r²SCAN ΔSCF predicts that a W atom (bonded to 1 H at 1.85 Å and 10 W at 2.74 to 3.23 Å; bonded to the added H; 3.1 Å into the electrode from the electrode's outer plane that the polarization points away from) at interstitial H (3.0 Å into the electrode from the electrode's outer plane that the polarization points towards) in a stack of orthorhombic-phase Hf0.5Zr0.5O2 layer contacted on both sides by tungsten (001) (remark: atoms' shifts narrowly missed their lab check; one small model of the interface) has an EB(W 4f, with defect) − EB(W 4f, same atom without defect) of 0.13 eV.
PBEsol ΔSCF on r²SCAN geometries gives a W atom (bonded to 1 H at 1.76 Å and 10 W at 2.62 to 3.21 Å; bonded to the added H; in the electrode's outer plane) at H on O's site (1.5 Å into the amorphous Al2O3 from the electrode's outer plane) in a stack of a-Al2O3 between two W(110) contacts (6.2 extra O/nm²) (remark: atoms' shifts narrowly missed their lab check; one small model of the interface; the stack has a lower, rebuilt form; includes a wider rearrangement of the stack; atoms move off their sites) an EB(W 4f, with defect) − EB(W 4f, same atom without defect) of -0.46 eV, a W 4f core-level shift in the initial-state approximation, with respect to the same atom in the absence of the defect of -0.52 eV and a W 4f chemical shift due to final-state effects, relative to the same atom in the defect-free system of 0.06 eV.